Computed values

| compound | case | theory | remark | result |
|---|---|---|---|---|
| H/Si₀.₅Ge₀.₅(100)-(2×1) at a coverage of one H on each dimer atom | etch step (*Si)Si(OH)3 + H2O(g) + H2O(g) → *SiH + H2O(g) + Si(OH)4(g) (H2O breaking the last Si-Si back bond, with a second H2O as the proton's relay; once the site has reacted with 2 H2O), at the Si that starts bonded to O at 1.63, O at 1.64, O at 1.65 and Si at 2.36 Å, whose 2.36 Å bond breaks, 1.22 nm² cell | rev-vdW-DF2//r²SCAN+rVV10 | not checked against measurements; may include the relief of strain in an etched pit; one random arrangement of the alloy | net energy change from isolated reactants to isolated products -0.98 eV; relative energy of the adsorbed product state (separated reactants = 0) -1.71 eV; energy required to desorb both gaseous products 0.73 eV |
| the reaction RuCp2* → Ru(Cp)* + (Cp)* on Ru(10-11) | - | r²SCAN+rVV10//rev-vdW-DF2 | this method puts whole depositions too far uphill | ΔE_rxn (species adsorbed separately) -3.21 eV |
| chlorine transfer from adsorbed Al(CH₃CH(CH₂)CH₃)Cl to the Al/Rh-terminated RhAl(110) surface leaving adsorbed Al(CH₃CH(CH₂)CH₃) | - | RPBE//rev-vdW-DF2 | this method puts whole depositions too far uphill | ΔE_rxn (species adsorbed separately) -0.01 eV |
| bare (001) surface of monoclinic HfO₂ | etch step (*F)3(*O)2(*OH)HfF → the surface without it + HfF4(g) (HfF4 leaving; once the site has reacted with 4 HF), 1.06 nm² cell | rev-vdW-DF2//r²SCAN+rVV10 | not checked against measurements; it's only for a move to another site; the surface is metastable, as it has a lower form | surface reaction energy before product desorption 0.65 eV |
| non-crystalline GeS₂ | reaction Ge-S + H2O → Ge-OH + H-S of one molecule with one Ge-S bond, at one 2.14 Å bond picked for a low transition state and for a low product, with the attacked Ge bonded to 3 S, and the leaving S to 2 Ge at an angle of 100° to the bond | r²SCAN+rVV10 | this method missed its lab check on reaction energies; a learned potential made the glass; the attacked bond doesn't fully break | reaction energy relative to the gas-phase molecule and the pristine glass (negative = exothermic) -0.82 eV |
| reaction step from CH₃CH₂OH* and N(CH₃)₂* to HN(CH₃)₂* and CH₃CH₂O* on the W(110) facet | - | r²SCAN+rVV10//rev-vdW-DF2 | not checked against measurements | ΔE_rxn (species adsorbed separately) -0.85 eV |
| the reaction HCHO* → HCO* + H* on Al-terminated γ-TiAl(110) | - | RPBE//rev-vdW-DF2 | not checked against measurements | ΔE_rxn (species adsorbed separately) 0.15 eV |
| Al(C₂H₅)₂Cl(a) → Al(C₂H₅)Cl(a) + C₂H₅(a), θ-CuAl₂(001), Al termination | - | optB88-vdW//rev-vdW-DF2 | this method puts whole depositions too far uphill | ΔE_rxn (species adsorbed separately) -0.17 eV |
| amorphous SiO₂ surface with an OH density of 4.1 nm⁻² | reaction O-H* + MoCl5 → O-MoCl4* + HCl at a full inhibitor layer of (dimethylamino)trimethylsilane (bound by SiMe3(NMe2) + H* → SiC3H9* + C2H7N; 2.8 per nm²), 1.45 nm² cell | HSE06-D3(BJ)//r²SCAN+rVV10 | not checked against measurements; one patch of a glass that a learned potential made; the slab has a lower form | ΔE_r for forming the adsorbed products from the non-interacting reactants 1.32 eV |
| dissociation of HCN* into CN* and H* on N-terminated ε-TaN(101̄1) | - | RPBE//rev-vdW-DF2 | not checked against measurements | ΔE_rxn (species adsorbed separately) -0.06 eV |
| dissociation of adsorbed Co(CH₃N(CH₃)CH₂CHN(CH₃)CH₃) into adsorbed Co and adsorbed CH₃N(CH₃)CH₂CHN(CH₃)CH₃ on Al/Co-terminated CoAl(110) | - | optB88-vdW//rev-vdW-DF2 | this method puts whole depositions too far uphill; the program warned about an electronic state | ΔE_rxn (species adsorbed separately) 0.23 eV |
| dissociation of adsorbed C₂H₆ into 2 adsorbed CH₃ on Ir(211) | - | rev-vdW-DF2 | not checked against measurements | ΔE_rxn (species adsorbed separately) -0.82 eV |